Simulation summary

Formula & System & Functional & Remark & Result \\
\hline
non-crystalline InGaZnO₄ formed by cooling at 3 kelvin per picosecond & In atom (bonded to 6 O; 3.86 Å from the defect) at interstitial H (charge -1; as a hydroxyl; nearest metals Ga at 2.4 Å, In at 2.5 Å, Zn at 2.6 Å, In at 2.6 Å and Ga at 3.5 Å) & r2SCAN meta-GGA & such values missed their lab check, which had only other elements; a learned potential made the glass; metals trap two of the electrons, and in HSE06 such forms are almost never as stable as charge +1; includes a lasting rearrangement of the glass & quadrupole coupling C_Q of ¹¹⁵In 327 MHz; field-gradient asymmetry η 0.41 \\
amorphous In-Ga-Zn-O (In:Ga:Zn = 10:1:1) & In atom (bonded to 5 O; 2.64 Å from the defect) at an O vacancy (charge +2; the missing O was bonded to 4 In; nearest metals In at 2.2 Å, In at 2.5 Å, In at 2.6 Å, In at 2.6 Å and In at 3.7 Å) & HSE06 on r²SCAN geometries & such values missed their lab check, which had only other elements; a learned potential made the glass; the sign means little, as η is near 1 & quadrupole coupling C_Q of ¹¹⁵In -254 MHz \\